DFT-r2SCAN gives Be(i) in MoC in P-6m2, hexagonal (remark: not checked against measurements) a solution energy of Be relative to bulk Be of 0.40 eV.

LDA on r2SCAN+rVV10 geometries predicts that an orthorhombic (Pca2_1) ZrO2(001) ferroelectric capacitor with Mo(110) electrodes at zero bias (8 cation planes thick, bcc Mo strained to fit the film, abrupt single-domain model, polarization counted from cubic fluorite, with 1/2 H added for each outermost cation at its top interface) (remark: not checked against measurements) has a ferroelectric modulation of the two-interface mean electron barrier (P↑ minus P↓) of -0.10 eV and an areal energy difference ΔE/A (polarised up minus polarised down) of -0.14 J/m^2.